HSE06 on r2SCAN geometries run on amorphous 1:3:6 indium-gallium-zinc oxide, Zn atom (bonded to 5 O at 1.87 to 2.41 Å), pristine, quenched model 8 (remark: such values missed their lab check; a learned potential made the glass) finished: nuclear quadrupole coupling constant C_Q of ⁶⁷Zn = -32.1 MHz
PBE0-D3(BJ) on r2SCAN+rVV10 geometries run on glassy SnO₂, reaction Sn-O + H2O → Sn-OH + H-O of one molecule with one Sn-O bond, for one 2.05 Å Sn–O bond chosen for its low-energy transition state, attacked Sn coordinated by 5 O, leaving O by 3 Sn, Sn–O–Sn angles 106° and 126° to that bond (remark: the same calculation in r2SCAN+rVV10 missed its lab check on reaction energies; a learned potential made the glass; other bonds change too; the search is unsure in glasses with a metal; the attacked bond doesn't fully break) finished: overall reaction energy from the free gas molecule and guest-free glass to the product (negative if downhill) = -0.88 eV
optB88-vdW//rev-vdW-DF2 run on reaction Si3H8* → SiH3SiH2* + SiH3* on Si-terminated C54-TiSi2(111) precovered with 3.9 (Cp) per nm², in-plane cell area 1.82 nm² (remark: the same calculation in rev-vdW-DF2 missed its lab check on clean surfaces' barriers; the layer has a lower arrangement that the search missed; the saddle has no imaginary mode on a rigid slab; the layer rearranges into a higher form than its reference, and a lower one may exist; DFT didn't follow the whole path; it binds differently on the clean surface; the clean surface's cell may differ in width) finished: ΔETS relative to the clean surface (gas-phase reference for both) = 2.20 eV
RPBE run on Al monomer on bare RuO₂(110) (remark: the same calculation in r2SCAN+rVV10 missed its lab check on metal adatoms; the slab's magnetism may be an artefact) finished: energy change on adsorbing an isolated atom on the surface (negative if bound) = -3.920 eV
HSE run on orthorhombic-phase (100) Hf₀.₅Zr₀.₅O₂ on top of a-SiO₂, Hf atom (bonded to 6 O at 2.02 to 2.34 Å; 2.1 Å from the defect's centre; 6.3 Å into the orthorhombic Hf0.5Zr0.5O2 from the interface) at an O vacancy (charge -2; 5.9 Å into the orthorhombic Hf0.5Zr0.5O2 from the interface) in a stack (remark: one small model of the interface; the alloy is an ordered stand-in) finished: IAO partial charge on Hf in the ground state = 1.27 e
r2SCAN ΔSCF on HSE06 geometries run on pseudomorphic Si₀.₅Ge₀.₅/Si(001), Si atom (bonded to 2 Si at 2.36 to 2.50 Å and 1 Ge at 2.40 Å; 2.0 Å from the defect's centre; 3.5 Å into the Si0.5Ge0.5 from the interface) at a Si vacancy (charge 0; 4.9 Å into the Si0.5Ge0.5 from the interface) in a stack (remark: atoms' shifts narrowly missed their lab check; one small model of the interface; the frozen core made Si's shifts 12% too large in test molecules) finished: XPS binding-energy shift of Si 2p from the same atom's defect-free value = 0.07 eV
PBE0-D3(BJ)/SMD//B3LYP-D4 run on wet-etch step in which HF in water breaks the Ge-O bond of Ge(OH)₃-OSiH₃ (cluster model of the oxide formed on SiGe), associative attack at 1 molar etchant, with 6 more water molecules included explicitly (remark: this method missed its lab check) finished: Gibbs free energy of the reactant complex relative to the separated reactants at 25 °C = 15.0 kJ/mol, free energy of the Ge–F bond-forming transition state TS1 relative to the isolated reactants at 25 °C = 35.8 kJ/mol, free-energy difference at 25 °C (first intermediate, an adduct, minus separated reactants) = 16.8 kJ/mol, Gibbs free energy of TS2 (2 H transfers) relative to the separated reactants at 25 °C = 30.7 kJ/mol, ΔG(separated reactants → adduct Int2) at 25 °C = 25.2 kJ/mol, Gibbs energy ΔG of the Ge–O bond-breaking transition state TS3 at 25 °C referenced to infinitely separated reactants = 39.9 kJ/mol
HSE06 on r2SCAN geometries run on In-Ga-O in the amorphous phase (In:Ga at. ratio 3:1), O atom (bonded to 3 In and 1 Ga; 3.62 Å from the defect) at interstitial H (charge -1; as H on metal; nearest metals In at 1.7 Å, In at 2.1 Å, In at 2.9 Å, Ga at 3.0 Å and In at 3.6 Å) (remark: such values missed their lab check; a learned potential made the glass; usually not the lowest form at this charge; includes a lasting rearrangement of the glass) finished: ¹⁷O quadrupole coupling constant (C_Q) = 2.87 MHz
HSE run on 4H-SiC, interstitial H atom next to vanadium incorporated on the Si sublattice, 4H polytype, charge 0, spin 1, on the quasi-cubic site of Si, about Cs symmetry, nucleus: Si with 4 C at 1.84 to 1.90 Å, 3.15 Å from the atom with the most spin, mean of 2 alike (remark: the isotropic part lacks core polarization) finished: ²⁹Si principal hyperfine coupling constant (smallest in magnitude) = -6.27 MHz, median-magnitude eigenvalue of A(²⁹Si) = -6.72 MHz, largest-magnitude principal component of A(²⁹Si) = -8.23 MHz
HSE06 on r2SCAN geometries run on amorphous In-Ga-Zn oxide (In:Ga:Zn = 2:3:1), Zn atom (bonded to 4 O; 2.35 Å from the defect) at interstitial H (charge +1; as a hydroxyl; nearest metals Zn at 2.3 Å, Ga at 2.6 Å, In at 2.6 Å, In at 2.7 Å and Ga at 2.9 Å) (remark: such values missed their lab check; a learned potential made the glass) finished: nuclear quadrupole coupling constant C_Q of ⁶⁷Zn = 21.7 MHz
GGA-PBEsol run on HfO₂ in the polar orthorhombic (Pca2₁) phase with anion-site N (3.12%) and compensating vacancies on 1.56% of the O sites, single-domain (001)-oriented film, -2% biaxial strain, Hf₃₂O₆₁N₂ supercell, axis 1 along the long axis, axis 3 along the polarization referenced to fluorite (remark: not checked against measurements) finished: C44 = 88 GPa, C55 = 98 GPa, C66 = 139 GPa
LDA run on rocksalt CaO with 1 Ca replaced by Be in a supercell of 16 formula units, SG R3m, σij = 0, pseudocubic a ≤ b ≤ c (remark: the same calculation in r2SCAN+rVV10 missed its lab check) finished: polar soft-mode frequency ωSM along a = 277 cm⁻¹, b-axis soft-mode frequency = 277 cm⁻¹, soft phonon frequency for polarization along c = 277 cm⁻¹, soft-mode share of the a-axis lattice permittivity = 0.18, relative weight of the soft mode in the phonon part of the permittivity (E ∥ b) = 0.18, c-axis soft-mode contribution normalized to the c-axis ionic dielectric constant = 0.18
G0W0@ωB97X-D3(BJ)//ωB97X-D3(BJ) run on gaseous AlH(AsH3), name: (arsine)hydridoaluminium (remark: not checked against measurements) finished: binding energy of occupied level 2, counted from the highest, with levels of like energy grouped = 10.2 eV, binding energy of occupied level 3, counted from the highest, with levels of like energy grouped = 13.2 eV, binding energy of occupied level 4, counted from the highest, with levels of like energy grouped = 13.9 eV, binding energy of occupied level 5, counted from the highest, with levels of like energy grouped = 13.9 eV, binding energy of occupied level 6, counted from the highest, with levels of like energy grouped = 21.4 eV
HSE run on hexagonal BN, (N_B–N_B) defect complex, at the measured lattice, charge -1, spin 1/2, about C1 symmetry, nucleus: N with 2 B at 1.42 to 1.44 Å and 1 N at 1.46 Å, 4.13 Å from the atom with the most spin (remark: a lower, rearranged state exists) finished: l = 1 component of the spin population in the atom's PAW sphere = 0.009 electrons
PW6B95-D3(BJ)//ωB97X-D3(BJ) run on encounter complex in the gas-phase protolytic reaction of NiCl₂ with HBr yielding NiBrCl and HCl, S = 1 (remark: not checked against measurements) finished: enthalpy change from the free reactants at 298 K = -37.1 kJ/mol
HSEsol run on alpha-Al₂O₃, (Zn_Al–Zn_Al) defect complex, lowest formation energy configuration for each q (remark: the spin is unsure; the supercell may bias an open shell's anisotropy; not checked against measurements) finished: P_min (q = +1, EF at VBM), lowest principal value of the elastic dipole tensor Pij (P > 0 for expansion) = 9.7 eV, middle eigenvalue of the elastic dipole tensor, charge state +1, EF at the valence band maximum (positive for lattice expansion) = 11.6 eV, P_max(q = +1, EF = E_VBM), largest eigenvalue of the elastic dipole tensor (positive = expansion) = 17.7 eV
r2SCAN ΔSCF on r2SCAN+rVV10 geometries run on hydroxyl-covered wurtzite-type ZnO(0001) bearing 5.6 bridge-bonded OH groups per square nanometer, Cl atom (bonded to Cl, and to O of the surface) of intact adsorbed Cl2, adsorption density 0.92 nm⁻² (remark: not checked against measurements; the slab has an unscreened polarization field; partly dissociated, with a bond stretched by over 18%; at best metastable, as a reacted form is lower; a bond of the surface opens; less sure, as electrons probably drifted into a level that the hole pulls down) finished: BE(Cl 2p3/2) − BE(Cl 2p3/2, Cl bonded to Cl in Cl₂ gas) = -4.34 eV, final-state contribution ΔE_final to the Cl 2p3/2 BE shift from Cl bonded to a neighboring Cl in gaseous Cl₂ = -2.96 eV
r2SCAN+rVV10 run on Ge(111) with one H on each top Ge atom, etch step (*Ge)3GeBr + H2O(g) → (*Ge)2GeBr(OH) + *GeH (H2O breaking the Ge-Ge back bond), surface area of 1.25 nm² per cell (remark: not checked against measurements) finished: adsorption energy of the unreacted molecule (negative = exothermic) = -0.21 eV, energy of the product relative to the separated reactants = 0.84 eV
rev-vdW-DF2 run on individual indium adatom on the surface of monolayer 1T-HfS₂ (remark: the same calculation in r2SCAN+rVV10 missed its lab check on barriers) finished: adatom migration barrier for hopping in the most favourable direction = 0.093 eV
rev-vdW-DF2 run on NH2NH adsorbed on Ru(0001) precovered with 5.9 Cl per nm², 1.02 nm² cell (remark: this method missed its lab check on clean surfaces) finished: formation energy with NH₃(g) and H₂(g) as reference states = 0.48 eV, ΔΔE_ads vs. clean surface (positive = weaker binding) = 0.44 eV
HSE06 (relaxed in HSE06) run on interstitial F in amorphous Ga-Zn oxide (Ga:Zn = 2:1), at a site where it rests at charge -1 as a fluoride ion, with F bonded to Ga at 2.05 Å, Zn at 2.05 Å, Fermi level at the conduction band minimum, against ½F2 (remark: a learned potential made the glass; not checked against measurements; one site in one model; includes a lasting rearrangement of the glass) finished: formation energy at charge -1 = -4.09 eV
r2SCAN on HSE06 geometries run on argutite (GeO₂), Cu_Ge center, charge +1, spin 2, about C2v symmetry, nucleus: O with 2 Ge at 1.86 Å and 1 Cu at 1.94 Å, 1.94 Å from the atom with the most spin, mean of 2 alike (remark: not a gapped ground state in this method; in a test radical the isotropic part was over 25% off the all-electron value) finished: ¹⁷O Fermi contact term = -21.5 MHz, ¹⁷O dipolar hyperfine coupling T (A∥ = a_iso + 2T) = -4.87 MHz
HSE run on zircon-type HfSiO₄, (Si_Hf–B_Si) defect complex, charge -2, spin 1/2, about Cs symmetry, nucleus: O with 1 Si at 1.63 Å and 2 Hf at 2.08 to 2.34 Å, 4.71 Å from the atom with the most spin finished: ¹⁷O Fermi contact term = -8.32 MHz, ¹⁷O dipolar hyperfine coupling T (A∥ = a_iso + 2T) = -1.04 MHz, ¹⁷O quadrupole coupling constant = -2.90 MHz, EFG asymmetry parameter η = 0.66, spin density integrated over the atom's Voronoi cell = 0.006 electrons, spin-up minus spin-down s occupation in the atom's PAW sphere = 0.001 electrons
HSE06 on r2SCAN geometries run on an extra Rh atom in hydrogenated amorphous silicon, with 10% H, mean over cells' lowest sites (remark: not checked against measurements; a learned potential made the glass; a charge between them is left out, as it didn't stay on the guest) finished: (+/−) thermodynamic transition level above the valence band edge = 0.75 eV